With DFT (r2SCAN), we obtain for Zr2Ni2Rh (P4/mbm) an unscreened free-carrier plasma energy ħω_p of 3.82 eV, a minimum unscreened plasma energy over polarizations of 3.49 eV, a lowest-energy plasmon of 10.21 eV, a plasmonic quality factor −ε_1/ε_2 at 633 nm of 0.10, a percentage of solar radiation absorbed by an opaque slab of 40 % and a luminous transmittance of a 10 nm thick film of 25 %.